DFT results

- ZrTi5C4 (space group P3m1): PBEsol heat of formation -0.75 eV atom⁻¹
- Fr2PtF6 (space group Fm-3m), on the lattice of Fr2NiF6: MN12-SX theoretical lowest direct band-gap energy E_dir 5.506 eV, optical transition energy (median) 15.08 eV